r2SCAN+D4 gives smirnite (Bi$_{2}$O$_{2}$(TeO$_{3}$)) a crystallographic density D$_{x}$ of 7.90 g/cm³ and an energy relative to competing phases of -18 meV/atom. In the lab, Bi2O2(TeO3) (Aem2) shows a density of 7.78 g/cm³ (smirnite, specific gravity).